Simulation summary

With r²SCAN on HSE06 geometries, we obtain for N on Si's site in β-Si3N4 (P63/m) (charge +2, spin 1/2, about Cs symmetry, nucleus: N with 3 N at 1.33 to 1.35 Å, part of the defect, 2.58 Å from the atom with the most spin) (remark: in a test radical the isotropic part was over 25% off the all-electron value) an isotropic ¹⁴N hfcc of -0.19 MHz and a ¹⁴N anisotropic hyperfine constant b (A∥ = a + 2b) of 0.20 MHz.

Calculations on an O atom (bonded to 3 Ga; 3.94 Å from the defect) at an O vacancy holding two H (charge 0; as two H on metals; the missing O was bonded to 1 In and 3 Ga; nearest metals Ga at 2.1 Å, Ga at 2.1 Å, In at 2.3 Å, Ga at 2.8 Å and In at 3.5 Å) in amorphous In-Ga oxide (In:Ga = 1:5) with DFT (r2SCAN) (remark: not checked against measurements; a learned potential made the glass; with the core hole its sign may differ) yield an initial-state O 1s core-level binding energy shift relative to the O average in the defect-free film of -0.34 eV and an initial-state ΔBE(O 1s) vs. the same atom without the defect of 0.06 eV.

With B2GP-PLYP-D3(BJ)//ωB97X-D3(BJ), we obtain for dissociative electron attachment to gas-phase NbOCl2 yielding NbCl2⁻ + O (remark: not checked against measurements; a ground state's spin is unsure) a 0 K thermochemical threshold energy of 6.21 eV.

Calculations on the reaction AlMe2(OiPr) → C5H12AlO* + H* (by C-H scission; AlMe2(OiPr) = isopropoxodimethylaluminium) on clean (110) facet of Mo (1.12 nm² cell) with RPBE//r²SCAN+rVV10 (remark: not checked against measurements; other bonds change too) yield a reaction energy to the adsorbed products, relative to the separated reactants of -1.66 eV.

With RPBE, we obtain for the fcc Cu(001)/Cu(001) interface with 7 × 10¹⁴ N atoms/cm² between the two sides (listed from the bottom up, close-packed rows parallel) (remark: the same calculation in r2SCAN missed its lab check; an idealized interface) a minimum work of separation of 1.07 J m-2.

Calculations on Ru(chd)(CO)3 adsorbed on Ru/Si-terminated CsCl-type RuSi(110) (chd: 1,3-cyclohexadiene) with r²SCAN+rVV10//rev-vdW-DF2 (remark: the same calculation in rev-vdW-DF2 missed its lab check on binding energies) yield an adsorption Gibbs free energy ΔG_ads(T, p) at T = 200 °C and p = 10 Pa, harmonic approximation of 0.58 eV, an adsorption Gibbs free energy ΔG_ads(T, p) at T = 300 °C and p = 10 Pa, harmonic approximation of 0.85 eV and an adsorption Gibbs free energy ΔG_ads(T, p) at T = 400 °C and p = 10 Pa, harmonic approximation of 1.13 eV.

With RPBE//r²SCAN+rVV10, we obtain for the reaction GeH4(g) + H* → GeH3* + H2(g) (exchange with a surface group; the two bonds swap partners) at a surface Si atom on H-terminated Si(001)-(2×1) under +3.0% biaxial strain (2.51 nm² cell) (remark: not checked against measurements) a reactant adsorption energy (negative if bound) of 0.17 eV, a reaction energy ΔE, separated reactants → separated products of -0.07 eV, a ΔE_rxn from the separated reactants to the adsorbed products, prior to desorption of -0.08 eV and an energy required to desorb the gaseous product of 0.01 eV.

Calculations on an O atom (neighbours Ga at 1.86 Å (which has 4 O), Ga at 2.10 Å (4 O), In at 2.16 Å (6 O), In at 2.23 Å (6 O); 2.35 Å from the defect) at interstitial H (charge -1; as H on metal; nearest metals Ga at 1.7 Å, Ga at 1.8 Å, Ga at 2.5 Å, In at 2.8 Å and Ga at 3.2 Å) in amorphous InGaZnO4 cooled from the melt at 270 K/ps with HSE06 on r²SCAN geometries (remark: such values missed their lab check; a learned potential made the glass; usually not the lowest form at this charge; includes a lasting rearrangement of the glass) yield a ¹⁷O quadrupole coupling C_Q (eQV_zz/h) of 1.84 MHz and a quadrupolar asymmetry parameter ηQ of 0.70.

With optB88-vdW//rev-vdW-DF2, we obtain for the reaction Cu(hfac)(vtms)* + H* → Cu(vtms)* + Hhfac* on Al-terminated θ-CuAl2(001) (Hhfac: hexafluoroacetylacetone (enol), hfac: hexafluoroacetylacetonate, vtms: vinyltrimethylsilane, SiC5H12) (remark: this method puts whole depositions too far uphill) a ΔE of reaction with adsorbates at infinite separation of -0.30 eV.

Calculations on an O atom (bonded to C, and to Rh of the surface; one of 3 alike) of intact adsorbed dicobalt hexacarbonyl tert-butylacetylene on uncovered (111) face of rhodium (coverage 1.01 per nm²) with r²SCAN on r²SCAN+rVV10 geometries (remark: at best metastable, as a reacted form is lower) yield a ground-state Bader charge of O of -1.11 e, an O Bader charge (core-hole state, incl. hole charge) of -0.75 e, an adsorbate Bader electron gain in the core-hole state (overstates charge transfer) of 0.90 and an initial-state ΔBE(O 1s) range across like atoms (max − min) of 0.32 eV.

Calculations on a Nb-on-Ga substitution in β-gallia (in its lowest form at each charge) with DD-r²SCAN (remark: the supercell may bias an open shell's anisotropy; not checked against measurements) yield a lowest eigenvalue of the elastic dipole tensor in charge state +1, with the Fermi level at the VBM (positive for lattice expansion) of 6.1 eV, a middle principal elastic dipole moment at charge +1, Fermi level at VBM (sign convention: positive expands the crystal) of 8.1 eV and a largest principal value of the elastic dipole tensor in charge state +1 with the Fermi level at the VBM (positive for lattice expansion) of 10.5 eV.

Calculations on the Mg–H complex (Mg_Si–H_i) in 4H-carborundum (4H polytype, charge +1, spin 1, on the quasi-cubic site of Si, about Cs symmetry, nucleus: Mg with 4 C at 2.10 to 2.16 Å, part of the defect, 2.13 Å from the atom with the most spin) with PBEsol on HSE06 geometries yield a ²⁵Mg nuclear quadrupole coupling constant of -0.40 MHz and a local spin population from Voronoi analysis of 0.073 electrons.

Calculations on a Cl atom (bonded to 3 W of the surface) of reacted HCl (split into Cl (on W) and H (on W)) on uncovered (110) face of tungsten (coverage 0.88 per nm²) with r²SCAN on r²SCAN+rVV10 geometries (remark: other products may be lower) yield a ground-state Bader charge of Cl of -0.63 e, a Cl Bader charge (core-hole state, incl. hole charge) of -0.12 e and an adsorbate Bader electron gain in the core-hole state (overstates charge transfer) of 0.49.

Calculations on the Ni adatom on Si-terminated fluorite NiSi2(111) (ideal cut, lowest-energy termination) with RPBE (remark: the same calculation in r2SCAN missed its lab check on pure metals' adatoms; which defect holds an off-stoichiometry is unsure; a lower path may exist; this ideal face wouldn't be stable in equilibrium) yield an activation energy Q for diffusion, formation plus migration, at exact stoichiometry and 300 °C of 2.31 eV.

Calculations on a vacancy of N next to interstitial H in wurtzite GaN (P63mc) (charge +1, spin 1/2, about Cs symmetry, nucleus: N with 4 Ga at 1.90 to 1.96 Å, 3.89 Å from the atom with the most spin, mean of 2 alike) with DD-PBE0 on HSE06 geometries (remark: this charge is never the stable one) yield an isotropic ¹⁴N hfcc of 3.58 MHz, a ¹⁴N anisotropic hyperfine constant b (A∥ = a + 2b) of 0.35 MHz, a ¹⁴N quadrupole coupling constant e²qQ/h of 0.23 MHz and a local spin population from Voronoi analysis of 0.006 electrons.

With ωB97X-D3(BJ), we obtain for the gas-phase conversion of Ga(C2H5)3 to Ga(C2H5)2Cl via protonolysis by HCl with release of C2H6 a ΔS‡(298 K, 1 bar) relative to separated reactants on the singlet surface of -144.1 J/(mol K) and a zero-point energy correction to the activation enthalpy from separated reactants (singlet pathway) of 3.2 kJ/mol.